crystal & system & functional & remark & energy gain per atom on clustering of isolated adatoms (positive if clustering is favorable) [eV] & energy cost of splitting off one atom as an isolated adatom [eV] & energy per atom relative to the bulk metal [eV] & binding energy per atom relative to free atoms (positive = bound) [eV] & ΔE of fission into supported clusters of size 2 and 2 [eV] \\
\hline
Ru_n (n = 4) on a fluorinated α-Al$_{2}$O$_{3}$(0001) slab with 15.3 bridging F per nm² & lowest-lying isomer found, unreacted with the support & r2SCAN+rVV10 & this method missed its lab check & 2.56 & 3.69 & 3.94 & 2.73 & 4.64 \\